Computed values

[PET-OMat-S (machine-learned potential)] tetragonal Mg1 S1 Sn1 Te1 in P4/mmm, at a pressure of 0.5 GPa: mean atomic volume = 26 Å3/atom
[SevenNet-0 (machine-learned potential)] tetragonal ordered TlCl0.5Br0.5 in P4/mmm: VRH shear modulus G = 6.21 GPa, polycrystalline Young's modulus (Hill) = 16.72 GPa, single-crystal elastic constant C11 = 25.79 GPa, single-crystal elastic constant C12 = 17.69 GPa, single-crystal elastic constant C13 = 10.65 GPa, single-crystal elastic constant C33 = 33.91 GPa